r²SCAN+rVV10 predicts that MgCdTeS (P3m1, no. 156) has an energy of formation of -0.96 eV/atom.